{"compound": "paraelectric hexagonal GaYO3", "method": "r²SCAN", "ωLO,max [cm-1]": 729}
{"compound": "SnGa2CdAs4", "space_group": "I-42m", "method": "r²SCAN+rVV10", "r.m.s. amplitude of thermal vibration of As along the c-axis at T = 298 K [Å]": 0.096, "root mean square atomic displacement (As, ⊥ c, 298 K) [Å]": 0.096}